finite-field PBEsol gives those unreacted O-H bonds that were held in place (3 per cell) around the step O-HfCl3* + MeNH2 → O-HfCl2(NHMe)* + HCl (earlier: HfCl4 binds at O-H and loses Cl as HCl) on α-cristobalite SiO2(101) with 4.9 single silanols per nm² (1.6 nm² cell) (remark: not checked against measurements; another conformer than in r2SCAN+rVV10; each bond is taken as a local mode) a summed infrared intensity of their stretches (before the step, field normal to the surface) of 30 km/mol.